| Formula | Case | Functional | Remark | Result |
|---|---|---|---|---|
| gaseous WCl5(AsH3) | name: (arsine)pentachlorotungsten | ωB97M-V without VV10//ωB97X-D3(BJ) | not checked against measurements | mean static electronic polarizability volume α′ 23.0 Å³ |
| TiCl3(OSiH3)⁻(g) → TiCl3⁻(g) + SiH3O(g) | - | ωB97M-V//ωB97X-D3(BJ) | not checked against measurements; unsure, as CCSD(T) disagrees | energy change on dissociation at 0 K 4.99 eV |
| reaction CH3N* → CH2N* + H* on Si-terminated ZrSi2(021) (axes c < a < b) | - | rev-vdW-DF2 | not checked against measurements | reaction energy for separately adsorbed reactants and products 0.21 eV |
| barium–osmium neutral-atom pair in isolation | lowest electronic state found, classical scattering by the repulsive part of the potential, by centre-of-mass energy | scalar-relativistic LDA | not checked against measurements | σ_m at 100 eV 5.45 Å²; σ_m at 300 eV 3.73 Å²; σ_m at 1000 eV 2.21 Å²; σ_m at 3000 eV 1.25 Å² |
| helium–sulfur neutral-atom pair in isolation | lowest electronic state found, classical scattering by the repulsive part of the potential, by centre-of-mass energy | scalar-relativistic r2SCAN | not checked against measurements | σ_m at 100 eV 1.08 Å²; σ_m at 300 eV 0.519 Å²; σ_m at 1000 eV 0.166 Å²; σ_m at 3000 eV 0.0478 Å² |
| non-crystalline In–Ga–Zn oxide with [In]:[Ga]:[Zn] = 3:2:1 | In atom (with a share of the trapped electrons; neighbours O at 2.13, 2.16, 2.16, 2.29 and 2.30 Å; nearest metal Zn at 2.89 Å; 2.92 Å from the defect) at an O vacancy holding one H (charge -1; as H on metal; the missing O was bonded to 2 In and 2 Ga; nearest metals In at 2.0 Å, In at 2.3 Å, Ga at 2.3 Å, Ga at 2.3 Å and In at 2.9 Å) | HSE06 on r2SCAN geometries | such values missed their lab check, which had only other elements; a learned potential made the glass; it may ionize in a larger cell; metals trap two of the electrons, and in HSE06 such forms are almost never as stable as charge +1; the sign means little, as η is near 1 | quadrupole coupling constant C_Q of ¹¹⁵In -132 MHz; η_Q 0.93 |
| sodium–potassium neutral-atom pair in isolation | lowest electronic state found, relative to the separate atoms | scalar-relativistic PBE0 | not checked against measurements | pair potential V(r) at r = 0.4 Å 1005.8 eV; pair potential V(r) at r = 0.45 Å 750.6 eV; pair potential V(r) at r = 0.5 Å 554.2 eV; pair potential V(r) at r = 0.6 Å 313.2 eV; pair potential V(r) at r = 0.7 Å 190.2 eV; pair potential V(r) at r = 0.8 Å 123.5 eV |
| bis(1-dimethylamino-2-methyl-2-propoxo)nickel adsorbed on α-cristobalite SiO2(101) with 4.9 single silanols per nm² | coverage 0.61 per nm², intact | r2SCAN+rVV10 | - | total Bader charge summed over the adsorbate atoms, net of nuclear charge 0.15 e; change in vacuum level on adsorption -1.16 eV |